We ran DFT-r2SCAN on Ba2FeNbO6 (BFN) (P4/mmm, no. 123) and found that its maximum local moment m_max is 3.88 μB and its FM stabilisation energy against the most favourable competing order is -137 meV per magnetic atom.